Ti2AgAl3 (space group P3m1), (11-20) surface, 8.7 Å film by HSE12s => calculated Eg 0.00 eV